We ran r²SCAN + Boltzmann transport with a constant mean free path on MgPt5As (space group #123) (DFT-r2SCAN optimised crystal structure) (remark: this method missed its lab check) and found that its Hall carrier density at 295 K from the absolute value of the average Hall coefficient is 1.45 ×10²² cm⁻³ and its Hall mobility at 295 K normalized to a 1 nm mean free path is 2.61 cm²/(V s).

When Y-doped monoclinic ZrO2 (P21/c) with Y on 6.25% of cation sites and charge-compensating vacancies on 1.56% of O sites (zero stress, one Zr30Y2O63 special quasirandom structure (SQS)) is calculated with HSE06 on r²SCAN+rVV10 geometries (remark: not checked against measurements), the highest occupied electronic level measured from that of the polar Pca2_1 structure, with energies lined up at the anions is 0.02 eV and the E_CBM − E_CBM(polar Pca21 phase), aligned at the anions is 0.30 eV.

When TMA/Co(0001) (clean surface) (coverage 1.19 per nm², reacted: split into AlCH3 (on Co) and 2 × CH3 (on Co), 2 Al-C bonds opened) is calculated with vdW-DF2 (remark: the same calculation in r2SCAN+rVV10 missed its lab check), the reactive adsorption energy (against half a free Al2Me6 molecule) is -0.21 eV.

When the band of the skeletal bend at Ge bonded to three Ge and N (mixed with the torsion of CH3 bonded to N; motion of the slab's own bonds; one mode per cell) at the reacting site after the step Ge-H* + SiMe3(NMe2) → Ge-NMe2* + SiHMe3 on 2×1-reconstructed (100) face of germanium with one hydrogen atom chemisorbed on every dimer atom (1.3 nm² supercell) is calculated with rev-vdW-DF2 (remark: not checked against measurements; the product may have lower forms), the out-of-plane IR intensity per cell is 0.1 km/mol.

We ran ωB97M-V//r²SCAN+rVV10 on CoCp2 adsorbed on β-Si3N4(0001) with 6.0 OH and 6.0 NH per nm² (associative (non-dissociative) adsorption at 0.67 nm⁻²) (remark: not checked against measurements; the surface is metastable, as it has a lower form) and found that its adsorbate binding energy E_b (more negative = stronger binding) is -0.61 eV.

When ruthenium incorporated on the boron sublattice in c-boron nitride (charge state +1) is calculated with HSE06 hybrid DFT (remark: from a small supercell, whose images affect the defect strongly), the d(Ru–N) for the 4 closest N atoms is 1.83 angstrom and the Ru–N bond-stretching force constant (4 nearest N neighbours) is 27.3 eV/Å².

When an O atom (bonded to 1 In, 1 Ga and 1 Zn; 3.11 Å from the defect) at an O vacancy (charge 0; the missing O was bonded to 1 In, 1 Ga and 1 Zn; nearest metals Zn at 1.6 Å, Ga at 1.8 Å, In at 2.5 Å, Zn at 2.6 Å and In at 3.1 Å) in a-InGaZnO4 (low density, 5.24 g/cc) is calculated with r2SCAN meta-GGA (remark: not checked against measurements; a learned potential made the glass; with the core hole its sign may differ), the initial-state chemical shift of the O 1s binding energy from its mean in the defect-free film is 0.25 eV and the initial-state O 1s core-level binding energy shift relative to the same atom in the defect-free structure is -0.14 eV.

When an F atom (bonded to B; one of 2 alike) of intact adsorbed BF3 on a-SiO2 (4.1 OH/nm²) (areal coverage of 0.69 per square nanometer) is calculated with r²SCAN ΔSCF on r²SCAN+rVV10 geometries (remark: not checked against measurements; one small patch, and a learned potential made the glass; the surface is metastable, as it has a lower form; at best metastable, as a reacted form is lower), the F 1s binding energy minus that of F bonded to B in gaseous BF3 is -2.55 eV, the ΔBE_initial(F 1s) vs. F bonded to B in BF3(g) is -1.50 eV and the final-state contribution to the F 1s core-level shift relative to F bonded to B in gas-phase BF3 is -1.05 eV.

We ran B2GP-PLYP-D3(BJ)//ωB97X-D3(BJ) on the gas-phase dissociative ionization e⁻ + triaz → (CH3)2CHNN + NiPr⁺ (rearranged) + 2 e⁻ (parent molecule: the neutral radical of the 1,3-diisopropyltriazenido ligand) (remark: not checked against measurements) and found that its 0 K thermochemical threshold energy is 7.92 eV.

When dissociative ionization of gas-phase GeHF2Cl by electron impact to give GeHF2⁺ + Cl + 2e⁻ is calculated with CCSD(T)//ωB97X-D3(BJ) (remark: not checked against measurements), the 0 K thermochemical threshold energy is 13.09 eV.

When the transition state of the gas-phase protolysis Rh(acac)(cod) + HCl → Rh(cod)Cl + Hacac (singlet path; Hacac: acetylacetone (enol), acac: acetylacetonate, cod: 1,5-cyclooctadiene) is calculated with ωB97X-D3(BJ), the magnitude of the imaginary wavenumber is 400 cm^-1 and the net Hirshfeld charge on the first reactant moiety is 0.23 e.

We ran r2SCAN meta-GGA on an In atom (bonded to 6 O; to 7 O without the defect; 2.24 Å from the defect) at an O vacancy (charge +2; the missing O was bonded to 4 In; nearest metals In at 2.1 Å, In at 2.2 Å, In at 2.5 Å, In at 2.7 Å and Ga at 3.7 Å) in amorphous In-Ga oxide (In:Ga = 1:1) (remark: such values missed their lab check, which had only other elements; a learned potential made the glass) and found that its ¹¹⁵In NQCC (C_Q) is -82 MHz and its EFG asymmetry parameter η is 0.48.

When the reaction Si-CH3 + H2 → Si-H + CH4 of one molecule with one Si-CH3 bond in hydrogenated amorphous silicon carbide (SiC:H) with 42% H (modelled as Si40C44H60) (at one 1.88 Å bond picked as typical, with the attacked Si bonded to 4 C, and the leaving C to 3 H and 1 Si at angles of 106°, 108° and 120° to the bond) is calculated with transition-state theory on r²SCAN+rVV10 (remark: not checked against measurements; the glass is a bond-switching model; other bonds change too; no tunnelling or back reaction), the lg A at 25 °C (prefactor A in s⁻¹, incl. ZPVE contribution) is 12.1, the log10 of the rate constant in s⁻¹ from the pre-reaction complex at 400 °C is -9.4, the log₁₀ of the pseudo-first-order rate constant per bond in s⁻¹, in equilibrium with gas at 1 bar and 400 °C is -16.1, the lg A at 400 °C (prefactor A in s⁻¹, incl. ZPVE contribution) is 11.8, the log10 of the rate constant in s⁻¹ from the pre-reaction complex at 900 °C is -0.6 and the log₁₀ of the pseudo-first-order rate constant per bond in s⁻¹, in equilibrium with gas at 1 bar and 900 °C is -6.4.

We ran RPBE on rescaled PBEsol geometries on the [3-31] step on the (110) surface of tungsten disilicide (C11b structure, unreconstructed, one layer high, from the vicinal (2 1 -3) surface with terraces 3.4 Å wide) (remark: the same calculation in r2SCAN+rVV10 missed its lab check) and found that its step energy per repeat unit along the edge is 1107 meV and its E_step per unit length is 139.6 meV/Å.

When the aqueous cleavage of the In-Sb bond of InCl2(H2O)-SbH2 (a cluster model of InSb) by water (3 further explicit waters, in pure water, hydrolysis) is calculated with B3LYP-D4/C-PCM (remark: this method missed its lab check; the metal has fewer neighbors than in many solids, so may react far more easily than its film; the metal may hold too few waters; ωB97M-V's barriers on metals are below measured ones), the free-energy increase ΔG at 25 °C between the two states identified by ωB97M-V as setting the barrier is 116.0 kJ/mol.

When a Hf atom (bonded to 6 O at 2.02 to 2.45 Å and 1 Hf at 3.45 Å; 2.1 Å from the defect's centre; 3.6 Å into the amorphous HfO2 from the electrode's outer plane) at an O vacancy (4.5 Å into the amorphous HfO2 from the electrode's outer plane) in a stack of a-HfO2/a-SiO2 MIM structure (TiN(001) electrodes, added O dose of 1.7 × 10¹⁴ atoms/cm²) is calculated with r2SCAN meta-GGA (remark: one small model of the interface; a lower structure may be missing), the hafnium net charge from Bader partitioning of the ground-state density is 2.26 e.

When the reaction Ga(CH3)3(g) + H* → Ga(CH3)2* + CH4(g) (exchange with a surface group; the molecule's C atom bonds to the surface group's H atom, and the rest of the molecule stays on the surface) at a surface N adatom on H-passivated GaN(0001) (2×2) surface with N adatoms (surface cell area 1.05 nm²) is calculated with r²SCAN+rVV10, the zero-point correction to E_TS, with the separated reactants as the zero of energy is -0.08 eV and the zero-point energy correction to the reaction energy from the separated reactants to the separated products is 0.00 eV.

We ran r²SCAN+rVV10 on a (001)-oriented SrRuO3/P4mm-PbTiO3/SrRuO3 heterostructure with SrO-terminated electrodes under short-circuit boundary conditions (t_FE = 25 cation layers, TiO2-terminated, cubic perovskite SrRuO3 strained to the FE lattice, sharp interfaces, single domain) (remark: not checked against measurements; sensitive to spin; carriers spilled into the film in r2SCAN+rVV10, so barriers and fields reflect a pinned band edge, not the interface) and found that its normal component of the electric field within the film (negative if directed against the polarisation) is -4.2 MV/cm.

When Ru(dmbd)(CO) adsorbed on Ru(0001) (dmbd: 2,3-dimethylbutadiene) is calculated with rev-vdW-DF2, the total net Bader charge summed over the adsorbate atoms is -0.43 e, the adsorption-induced work function change at a coverage of one adsorbate per 1.02 nm² is -0.80 eV and the top harmonic vibrational frequency of the adsorbed species is 3107 cm^-1.

When a C atom (in CH3Cl2Si; bonded to 3 H and Si) of reacted SiMeCl3 (split into CH3Cl2Si (on Rh) and Cl (on Rh)) on bare Rh(111) (coverage 1.01 per nm²) is calculated with r²SCAN ΔSCF on r²SCAN+rVV10 geometries (remark: not checked against measurements; other products may be lower), the core-level C 1s binding-energy shift (relative to C bonded to 3 H and Si in gaseous SiMeCl3, after adding the adsorbate-free surface's work function) is -1.73 eV, the initial-state part of the C 1s shift (relative to C bonded to 3 H and Si in gaseous SiMeCl3, after adding the adsorbate-free surface's work function) is 0.26 eV and the final-state (screening) part of the C 1s shift (relative to C bonded to 3 H and Si in gaseous SiMeCl3, after adding the adsorbate-free surface's work function) is -1.99 eV.

When the reconstructed clean β-Ga2O3(010) surface after adsorption of 7.3 H/nm² (surface unit cell of 1.37 nm²) is calculated with r²SCAN+rVV10 (remark: a rebuilt layer, which a real surface needn't reach), the number of broken back bonds per cell is 14.

When the pristine (-111) facet of m-ZrO2 is calculated with r²SCAN ΔSCF on r²SCAN+rVV10 geometries (remark: its lab check passed, but had no case like this), the E_B(O 1s) (interior site ~4 Å deep, E_vac = 0, calibrated to one experimental line) is 535.15 eV.

When B(ads) on the (Co,Si)-terminated (100) face of CoSi (boron coverage of 1.3 nm⁻², most stable position) is calculated with rev-vdW-DF2 (remark: run without spin, though it may be magnetic), the maximum displacement of the host atoms is 0.48 angstrom and the E_strain(host) is 0.78 eV.

When a Ga atom (bonded to 4 O; 3.91 Å from the defect) at an O vacancy holding one H (charge +1; as H on metal; the missing O was bonded to 1 In, 1 Ga and 2 Zn; nearest metals Ga at 1.7 Å, In at 2.2 Å, Zn at 2.9 Å, Zn at 3.0 Å and Zn at 3.0 Å) in amorphous In-Ga-Zn oxide (In:Ga:Zn = 3:1:2) is calculated with r2SCAN meta-GGA (remark: such values missed their lab check; a learned potential made the glass; includes a lasting rearrangement of the glass), the ⁷¹Ga quadrupole coupling C_Q (eQV_zz/h) is 15.9 MHz and the EFG asymmetry parameter η is 0.42.